DFT results

Calculations on Sc3Br2ClI6 [Cm] with r2SCAN+D3(BJ) yield an E_form of -1.7 eV per atom.
Calculations on Ca2MgN2 [Cc] with DFT (r2SCAN) yield an E_form of -0.9 eV per atom.